Within r²SCAN, SrZn2GaPb (space group Fmm2, orthorhombic) is found to have a calculated band gap of 0.00 eV.